Computed values

According to r²SCAN+rVV10, Ag₂ZrCl₆ (space group R3̄, rhombohedral) (-2% isotropic strain within the (0001) plane) has a volume of 24 A^3/atom.